Computed values

Calculations on HfMo$_{2}$Si$_{2}$C$_{5}$ (space group P3m1, no. 156) with vdW-DF-cx yield a DOS near E$_{F}$ (about ±0.2 eV) of 0.369 states/eV per atom.

With HSE03, we obtain for CuAl$_{2}$ (space group P2/m, no. 10) a DOS near E$_{F}$ (about ±0.2 eV) of 0.271 states/eV per atom.